Simulation summary

GGA-PBEsol gives Mn2Sn in P-62m (spins alternating (0001) planes) a total magnetic moment per atom of 0.1 μ_B/atom. In experiments on Mn2Sn (P63/mmc), the saturation moment per atom is 0.9 μB.